rhombohedral MgZr₃Co₈ [#160]
functional: r²SCAN
largest atomic moment: 1.51 μB
magnetisation: 0.63 T
size of the spin polarisation at Fermi level: 45 %
lead of parallel spins over the best other order: 34 meV per magnetic atom

rhombohedral Y₂Co₁₇
functional: r²SCAN
largest atomic moment: 1.97 μB
magnetisation: 1.41 T
size of the spin polarisation at Fermi level: 66 %
lead of parallel spins over the best other order: 98 meV per magnetic atom
experimental value: saturation magnetisation = 1.26 T (Th2Zn17 type)